Simulation summary

AgReO3 in F-43m, #216 by r²SCAN => volume per atom 13.6 Å³/atom
Pb2RuI6 in P-31m, #162, (0001)-oriented surface by r²SCAN => ionisation energy 5.12 eV
CuAl2PN4 in I-42m, #121 by r2SCAN+rVV10 => ρ_calc 4.28 g/cm3, decomposition energy (negative if stable) -53 meV per atom, atomisation energy per atom 5.35 eV per atom
ZnAlSbTe in Pmn21, #31 by r2SCAN+rVV10 => ρ_calc 4.95 g/cm3, decomposition energy (negative if stable) 9 meV per atom, atomisation energy per atom 3.06 eV per atom
Li2TiN2 in Ibca, #73 by r²SCAN => enthalpy of formation -1.25 eV per atom
LaGeBi2 in Pmma, #51 by optB86b-vdW => enthalpy of formation -0.46 eV per atom
SrZrN2 in R-3m, no spin by r²SCAN => enthalpy of formation -1.56 eV per atom
TiTc2Si in Fm-3m, #225, (311)-oriented surface by r²SCAN => electron work function 3.82 eV